First-principles data

DFT-PBEsol run on HfZrGe2O8 [I-4], Bi substituting for Ge (site 2 of 2), 1 in 4 (remark: doubtful: it includes the strain energy of another functional's geometry) finished: substitution energy E_sub = 3.64 eV
PBE+D4 run on Ga4SeS3, atomically thin sheet (remark: doubtful: it includes the strain energy of another functional's geometry) finished: E_mix (reference: GaSe and GaS sheets of the same type) = 4.734 meV/atom
DFT (LDA) run on monoclinic Sn3Ge3N8 [Pm, no. 6], neutral vacancy on the Sn sublattice (site 1 of 3), 28-atom host supercell finished: net magnetic moment of the simulation cell (spin only) = 4 Bohr magnetons, largest single-site spin moment (m_max) = 0.776 Bohr magnetons
rev-vdW-DF2 run on orthorhombic PdS2, atomically thin sheet, thickness of 3 layers finished: mean distance to the closest neighbouring atom = 2.190 angstrom, thickness between the outermost atoms = 8.809 angstrom, average spacing between neighboring layers = 3.749 angstrom